DFT results

Within r2SCAN+SOC, orthorhombic Ir4Ag3 (Fmmm, orthorhombic) is found to have a calculated band gap of 0.00 eV.

the monoclinic Pb5CdS6 (100) surface (C2/m, monoclinic) (10.1 Å thick layer) was studied in HISS+SOC, where its calculated band gap equals 1.55 eV.

Within HSE12s, the tetragonal HfPtPd2 (100) surface (I4/mmm, tetragonal) (5.9 Å thick layer) is found to have a calculated band gap of 0.00 eV.

Within r2SCAN-L, the hexagonal ZrAuGa (11-20) surface (P-6m2, hexagonal) (8.7 Å thick layer) is found to have a calculated band gap of 0.00 eV.

Within DFT-LDA, a (0001) film of BaSn3 (about 8 Å thick, with Pb for the outermost Sn) is found to have a calculated band gap of 0.00 eV.

cubic MnZnGa4O8 (F-43m, cubic) was studied in r2SCAN meta-GGA, where its calculated band gap equals 1.31 eV.

Within HSE06 hybrid DFT, the (001) surface of NbVMo3 (Cmcm) (6.6 Å film) is found to have a calculated band gap of 0.00 eV.

Within HSE06 hybrid DFT, the tetragonal SrPdTe (110) surface (I4_1md, tetragonal) (14.1 Å thick layer) is found to have a calculated band gap of 1.01 eV.

the orthorhombic Cu2O3 (010) surface (Fdd2, orthorhombic) (11.9 Å thick layer) was studied in HISS, where its calculated band gap equals 1.99 eV.

Within HSE06 hybrid DFT, the orthorhombic In4GaP4Sb (010) surface (Imm2, orthorhombic) (6.3 Å thick layer) is found to have a calculated band gap of 0.20 eV.

Mg4CuO5 (I4/mmm) was studied in HSE06 hybrid DFT (remark: doubtful), where its calculated band gap equals 0.77 eV.

the tetragonal Ta3Mo5 (100) surface (I4/mmm, tetragonal) (4.5 Å thick layer) was studied in HSE06 hybrid DFT, where its calculated band gap equals 0.00 eV.

rhombohedral SrThCl6 (R-3, rhombohedral) was studied in HSE06 hybrid DFT, where its calculated band gap equals 6.63 eV.

Within PBEsol+D3(BJ), the orthorhombic SrAu2SnS4 (100) surface (I222, orthorhombic) (6.5 Å thick layer) is found to have a calculated band gap of 2.20 eV.

Within HISS, a (100)-cut slab of MgRuGa (thickness t ≈ 10 Å (ordered-cell indices), Al substitution at the outermost Ga sites) is found to have a calculated band gap of 0.00 eV.

Within HSE12s, trigonal La3Te2S (P-3m1, trigonal) is found to have a calculated band gap of 0.00 eV.